Calculated properties

HgInSeI (P3m1) by r2SCAN+rVV10 → V_zz at the Hg nucleus -28.5 ×10²¹ V/m², EFG asymmetry (Hg) 0.00, size of the Hg NMR quadrupolar coupling C_Q 267 MHz, highest zero-field quadrupole resonance frequency of the Hg nuclei 133 MHz
HgNiO2 (R-3m) by r2SCAN+U → V_zz at the Hg nucleus -74.1 ×10²¹ V/m², EFG asymmetry (Hg) 0.00, size of the Hg NMR quadrupolar coupling C_Q 694 MHz, highest zero-field quadrupole resonance frequency of the Hg nuclei 347 MHz
Ti3Cu2Au2 (I4/mmm) by r²SCAN → V_zz at the Au nucleus -16.9 ×10²¹ V/m², EFG asymmetry (Au) 0.00
Ca3IrIn (Fmmm) by r²SCAN → V_zz at the Ir nucleus -26.2 ×10²¹ V/m², EFG asymmetry (Ir) 0.64, size of the Ir NMR quadrupolar coupling C_Q 517 MHz, highest zero-field quadrupole resonance frequency of the Ir nuclei 276 MHz